Ta2Ni3Al (P63/mmc); EAM (force field); shear modulus (Hill average) 39.06 GPa; Young's modulus (Hill average) 107.5 GPa; elastic constant C11 208.7 GPa; elastic constant C12 111.8 GPa; elastic constant C13 107.6 GPa; elastic constant C33 226.1 GPa
BiGaO<sub>3</sub> (P2<sub>1</sub>/c), (001) facet, 15.1 Å film; HSE06; ionization energy 6.4 eV
Ti<sub>2</sub>GeN (R-3m), (11-20) facet, 4.5 Å film; r2SCAN; work function 3.2 eV
Zn3Ga2Se6 (R3), Li substituting for Zn, 1 in 9; PBEsol; substitution energy 0.2 eV
NaLa2TlSe2S2 (P2/m); r2SCAN; hole mass (harmonic mean over directions) 0.360 m_e; energy of mixing from NaLa2TlSe4 and NaLa2TlS4 in the P2/m structure 10.55 meV/atom
Ti<sub>2</sub>ZnN, (10-10) film, about 13 Å thick, with Cr for the outermost Ti; r2SCAN; net moment 0.4 μB/atom
ordered In<sub>0.8</sub>Al<sub>0.2</sub>P<sub>0.4</sub>Sb<sub>0.6</sub> (Imm2); PET-OMat-S (machine-learned potential); energy of formation -0.1 eV/atom
SnSi<sub>6</sub>Ge<sub>7</sub> (Cm); HSE06; calculated widest gap near the Fermi level 0.838 eV; calculated gap between filled and empty levels 0.838 eV
SrTcO<sub>3</sub> (C2/m), (001) facet, 8.2 Å film; LDA; electron affinity 4.2 eV
Ba<sub>3</sub>La<sub>4</sub>O<sub>9</sub> (R3); HSE06; lattice constant a 6.347 Å; lattice constant c 27.03 Å
NaAg<sub>3</sub>ZrSe<sub>2</sub>S<sub>2</sub> (Cmm2); PBEsol; hole mass (harmonic mean over directions) 0.661 m_e; shear modulus (Hill average) 12.71 GPa; Young's modulus (Hill average) 34.17 GPa; highest zone-centre vibration of the computed cell 372.1 cm⁻¹; energy of mixing from NaAg3ZrSe4 and NaAg3ZrS4 in the P-43m structure -2.963 meV/atom; Poisson's ratio (Hill average) 0.344
MgPb<sub>4</sub>S<sub>2</sub>Se<sub>3</sub> (R3m); PET-OMat-S (machine-learned potential); lowest optical phonon at the zone centre (negative if imaginary) 29.81 cm⁻¹
Sr<sub>2</sub>Ag<sub>3</sub>Zn (Fmmm), sodium replacing strontium (Na<sub>Sr</sub>) (next to 8 Ag and 4 Zn), 1 in 12; BEEF-vdW; density of states within about 0.4 eV of the Fermi level 0.484 states/eV per atom
In<sub>4</sub>N<sub>2</sub>PAs (P3m1), neutral vacant nitrogen site (Va<sub>N</sub>) (site 2 of 2), 32-atom cell, from the pure elements; PET-OMat-S (machine-learned potential); defect formation energy 0.5 eV
Nb<sub>2</sub>WSe<sub>2</sub>Te<sub>4</sub> (P3m1), neutral tungsten-on-tellurium antisite defect (W<sub>Te</sub>) (site 4 of 4), 36-atom cell, from the pure elements; r2SCAN (remark: doubtful: it includes the strain energy of another functional's geometry); defect formation energy 3.4 eV
Ba<sub>3</sub>LaO<sub>4</sub> (P-1); r²SCAN+SOC; density of states within about 0.4 eV of the Fermi level 0.235 states/eV per atom